First-principles data

formula	symmetry	system	theory	result
Zr4GaB	P4/mcc	-	PET-OMAD-S (machine-learned potential)	elastic constant C44 64.10 GPa; Poisson's ratio (Hill average) 0.311; longitudinal speed of sound in a polycrystal 4.861 km/s; transverse speed of sound in a polycrystal 2.544 km/s; elastic Debye temperature 324.5 K
Hf5ScRh4	P4/mmm	-	PET-OMat-S (machine-learned potential)	elastic constant C44 48.86 GPa; Poisson's ratio (Hill average) 0.381
ZrTaGeSn	P3m1	-	PET-MAD-S 1.6 (machine-learned potential)	elastic constant C44 124.0 GPa; Poisson's ratio (Hill average) 0.314; longitudinal speed of sound in a polycrystal 4.542 km/s; transverse speed of sound in a polycrystal 2.364 km/s; elastic Debye temperature 285.7 K
B6P3AsSb2	P3m1	-	PET-MAD-S 1.6 (machine-learned potential)	elastic constant C44 102.7 GPa; Poisson's ratio (Hill average) 0.176; Vickers hardness (empirical estimate) 17.52 GPa; longitudinal speed of sound in a polycrystal 7.938 km/s; transverse speed of sound in a polycrystal 4.978 km/s; elastic Debye temperature 675.9 K
Mo2RhAl	P4/mmm	-	MACE-MPA-0 (machine-learned potential)	elastic constant C44 138.5 GPa; Poisson's ratio (Hill average) 0.326; longitudinal speed of sound in a polycrystal 6.314 km/s; transverse speed of sound in a polycrystal 3.211 km/s; elastic Debye temperature 435.0 K
BaMg4GeSi2	P4/mmm	-	SevenNet-0 (machine-learned potential)	elastic constant C44 21.56 GPa; Poisson's ratio (Hill average) 0.312; longitudinal speed of sound in a polycrystal 4.856 km/s; transverse speed of sound in a polycrystal 2.536 km/s; elastic Debye temperature 295.3 K
MnIrCoPb	F-43m	lattice fixed to that of MnIrCoGe	HSE06	elastic constant C44 154.9 GPa; largest spin moment on one atom 3.855 μB; Poisson's ratio (Hill average) 0.368; longitudinal speed of sound in a polycrystal 5.289 km/s; transverse speed of sound in a polycrystal 2.414 km/s; elastic Debye temperature 342.1 K
ordered Mg0.5Hg0.5Se	P-6m2	-	PET-MAD-S 1.6 (machine-learned potential)	elastic constant C44 17.83 GPa; Poisson's ratio (Hill average) 0.366; longitudinal speed of sound in a polycrystal 3.332 km/s; transverse speed of sound in a polycrystal 1.530 km/s; elastic Debye temperature 170.8 K
BeZnSi2As4	I-42m	-	MACE-MPA-0 (machine-learned potential)	elastic constant C44 49.96 GPa; Poisson's ratio (Hill average) 0.291; longitudinal speed of sound in a polycrystal 5.408 km/s; transverse speed of sound in a polycrystal 2.938 km/s; elastic Debye temperature 354.9 K
MgCo4Ga3	P4/mmm	-	MACE-MPA-0 (machine-learned potential)	elastic constant C44 101.7 GPa; Poisson's ratio (Hill average) 0.282; longitudinal speed of sound in a polycrystal 5.603 km/s; transverse speed of sound in a polycrystal 3.089 km/s; elastic Debye temperature 443.6 K
RaSnF6	R-3	-	PET-MAD-S 1.6+D3(BJ) (machine-learned potential)	elastic constant C44 11.59 GPa; Poisson's ratio (Hill average) 0.294; longitudinal speed of sound in a polycrystal 3.460 km/s; transverse speed of sound in a polycrystal 1.870 km/s; elastic Debye temperature 251.0 K
Ti2GaAl3	R-3m	on the lattice of Hf2GaAl3	HSE03	elastic constant C44 75.74 GPa; Poisson's ratio (Hill average) 0.148; longitudinal speed of sound in a polycrystal 6.759 km/s; transverse speed of sound in a polycrystal 4.344 km/s; elastic Debye temperature 551.6 K